Calculated properties

lithium niobite(11-20) slab (R3m, No. 160), 7.2 Å film
functional: HSE06
E$_{surf}$: 2.38 J m-2

LaIrAl(10-10) slab (P-62m, No. 189), 6.1 Å film
functional: PBEsol
E$_{surf}$: 1.25 J m-2

Hf$_{2}$Te$_{3}$(10-10) slab (R-3, No. 148), 7.9 Å film
functional: PET-OMAD-S (machine-learned potential)
E$_{surf}$: 0.69 J m-2

UIrSi$_{3}$(100) slab (I4mm, No. 107), 8.2 Å film
functional: PET-OMat-S (machine-learned potential)
E$_{surf}$: 1.32 J m-2